DFT results

Ac$_{2}$CoMnO$_{6}$ (No. 12), transition: Curie by r2SCAN+U fit to orders, mean field -> MFA Curie temperature from a fit to different magnetic orderings 498 K